Calculated properties

DD-r2SCAN run on monoclinic HfO2, oxygen divacancy (V_{O}–V_{O}), ground-state configuration in each charge state (remark: the pair may not be bound; not checked against measurements) finished: transition level above valence band (+2/+1) = 4.02 eV, pressure coefficient of the transition level's height above the valence band (+2/+1) = -11 meV/GPa, pressure coefficient of the transition level's depth below the conduction band (+2/+1) = 19 meV/GPa
HSE run on interstitial O in amorphous In-Ga-Zn-O with an In:Ga:Zn atomic ratio of 5:1:6, at a site where it rests at charge 0 as a peroxide ion, with O bonded to In at 2.24 Å, In at 2.31 Å, Zn at 2.42 Å, and O bonded to In at 2.20 Å, In at 2.31 Å, In at 2.35 Å (remark: a learned potential made the glass; not checked against measurements, and a related check on crystals missed; one site in one model) finished: transition level above valence band (0/-2) = 1.57 eV
r²SCAN run on wurtzite BeO (P63mc), vacancy of O next to interstitial H, in its lowest form at each charge (remark: not checked against measurements) finished: transition level above valence band (-1/-3) = 7.62 eV, pressure coefficient of the transition level's height above the valence band (-1/-3) = 38 meV/GPa, pressure coefficient of the transition level's depth below the conduction band (-1/-3) = 11 meV/GPa
r2SCAN+rVV10 with HSE06 band edges run on Ge4Se3S (P-1), Zr on Ge's site, an ordered alloy, on the 2i site with 1 S + 2 Se neighbours at a mean 2.53 Å (remark: a lower state may be missing; less sure for a partly filled d or f shell) finished: transition level above valence band (+2/+1) = 0.56 eV, transition level below conduction band (+2/+1) = 0.90 eV, transition level above valence band (+1/0) = 1.12 eV, transition level below conduction band (+1/0) = 0.34 eV
r²SCAN run on zinc blende SiC, B atom occupying a C lattice site, ground-state configuration in each charge state (remark: the spin is unsure; one charge would lose its carrier to a band; not checked against measurements) finished: transition level above valence band (+1/0) = -0.02 eV, pressure coefficient of the transition level's height above the valence band (+1/0) = 1 meV/GPa, pressure coefficient of the transition level's depth below the conduction band (+1/0) = -4 meV/GPa
r2SCAN+rVV10+SOC run on S-substitutional P in freestanding ML 1T-SnS2 (remark: such values missed their lab check) finished: transition level above valence band (+2/+1) = -0.33 eV, transition level below conduction band (+2/+1) = 2.29 eV, transition level relative to the vacuum level (+2/+1) = -7.44 eV, transition level above valence band (+1/-1) = 0.91 eV, transition level below conduction band (+1/-1) = 1.04 eV, transition level relative to the vacuum level (+1/-1) = -6.20 eV
HSE run on BN (F-43m), O on N's site next to a vacancy of N, in its lowest form at each charge (remark: the pair may not be bound; not checked against measurements) finished: transition level above valence band (+2/0) = 3.04 eV, pressure coefficient of the transition level's height above the valence band (+2/0) = -3 meV/GPa, pressure coefficient of the transition level's depth below the conduction band (+2/0) = 6 meV/GPa
DD-r2SCAN run on zinc-blende InP (F-43m), Ir on In's site, net spin 1 μB at charge +1 and 2 μB at charge 0 (remark: the spin is unsure) finished: transition level above valence band (+1/0) = 0.74 eV, transition level below conduction band (+1/0) = 0.74 eV
G0W0@r2SCAN + r2SCAN relaxation energies run on Al7BN8 (Cm), Ti atom occupying a B lattice site, chemically ordered alloy (remark: less sure for a partly filled d or f shell; the host's gap may be too narrow; not converged with the cell's size; not checked against measurements) finished: transition level above valence band (+1/0) = 3.59 eV
HSE run on InGaZnO4 (P2/m), vanadium (V, which isn't a vacancy) on Ga's site, with its cations ordered, in its lowest form at each charge (remark: not checked against measurements) finished: transition level above valence band (+1/0) = 2.55 eV, pressure coefficient of the transition level's height above the valence band (+1/0) = -6 meV/GPa, pressure coefficient of the transition level's depth below the conduction band (+1/0) = 29 meV/GPa
r²SCAN run on excess Ir atom in non-crystalline Al2O3, averaged over cells with only the lowest-energy site of each counted (remark: not checked against measurements; a learned potential made the glass) finished: transition level above valence band (+3/+2) = 0.94 eV, transition level above valence band (+2/+1) = 1.49 eV, transition level above valence band (+1/0) = 2.51 eV, transition level above valence band (0/-1) = 2.54 eV
DD-RSH-CAM run on m-ZrO2, Si atom occupying an O lattice site, Wyckoff position 4e, coordinated by 3 Zr and 1 O at an average distance of 2.21 Å finished: transition level above valence band (+4/+2) = 4.09 eV, transition level below conduction band (+4/+2) = 2.20 eV, transition level above valence band (+2/0) = 5.09 eV, transition level below conduction band (+2/0) = 1.20 eV, transition level above valence band (0/-2) = 5.32 eV, transition level below conduction band (0/-2) = 0.97 eV